{"compound": "Nb4GeC2N", "space_group": "P-6m2", "method": "r2SCAN meta-GGA", "DOS at the Fermi level [per eV per atom]": 0.41}
{"compound": "Rh5MoZr6", "space_group": "Cmmm", "method": "r2SCAN meta-GGA", "DOS at the Fermi level [per eV per atom]": 0.65}
{"compound": "IrCr2B2", "space_group": "Cmcm", "method": "r2SCAN meta-GGA", "DOS at the Fermi level [per eV per atom]": 0.38}
{"compound": "In4NiCe", "space_group": "Cmcm", "method": "r2SCAN meta-GGA", "DOS at the Fermi level [per eV per atom]": 0.40}
{"compound": "AgRhMg", "space_group": "P3m1", "method": "r2SCAN meta-GGA", "DOS at the Fermi level [per eV per atom]": 0.44}
{"compound": "In8Y", "space_group": "I4/mmm", "method": "r2SCAN meta-GGA", "DOS at the Fermi level [per eV per atom]": 0.45}
{"compound": "MoWVNb", "space_group": "F-43m", "method": "r2SCAN meta-GGA", "DOS at the Fermi level [per eV per atom]": 0.76}
{"compound": "Fe5V5Si6", "space_group": "Amm2", "method": "r2SCAN meta-GGA", "DOS at the Fermi level [per eV per atom]": 0.54}